- 4H-silicon carbide (space group P6_3mc), complex formed by As incorporated on the Si sublattice and Mg incorporated on the Si sublattice (AsSi–MgSi), 4H structure, net charge +1, Cs-symmetric geometry: HSE06 at r2SCAN's lattice interatomic distance d_Mg–C from the defect Mg, averaged over 4 adjacent C atoms 2.104 angstrom